Task: estimate the r2SCAN meta-GGA result for Ca2Ge in Pnma.
Answer: electronic permittivity by r2SCAN 12.75

Q: What does r2SCAN meta-GGA give for Cd3ZnS4 in P-43m?
A: The electronic permittivity by r2SCAN is 5.49.

Q: What does r2SCAN meta-GGA give for AlGa₂InO₆ in C2/c?
A: The electronic permittivity by r2SCAN is 3.65.

Q: What does r2SCAN meta-GGA give for AgAlTe2 in I-42d?
A: The electronic permittivity by r2SCAN is 7.53.

Task: estimate the r2SCAN meta-GGA result for BeCdS₂ in I4̄2d.
Answer: electronic permittivity by r2SCAN 5.36

Task: estimate the r2SCAN meta-GGA result for AlCdCuS₃ in Cm.
Answer: electronic permittivity by r2SCAN 6.07

Task: estimate the r2SCAN meta-GGA result for MgAl2O4 spinel in Fd-3m.
Answer: electronic permittivity by r2SCAN 2.90
When it is measured, the electronic permittivity is 2.95 (square of refractive index, labelled sodium D line).

Q: What does r2SCAN meta-GGA give for AlNO₂Zn₂ in Cmc2₁?
A: The electronic permittivity by r2SCAN is 4.13.

Q: What does r2SCAN meta-GGA give for C₄LaN₈RbSi in I4̄?
A: The electronic permittivity by r2SCAN is 3.13.

Task: estimate the r2SCAN meta-GGA result for CuInTe₂ in I4̄2d.
Answer: electronic permittivity by r2SCAN 11.76
As measured, it has an electronic permittivity of 9.3.

Q: What does r2SCAN meta-GGA give for CdTe₃Zn₂ in Cc?
A: The electronic permittivity by r2SCAN is 7.79.

Task: estimate the r2SCAN meta-GGA result for BCu₂GaS₄ in I4̄.
Answer: electronic permittivity by r2SCAN 7.53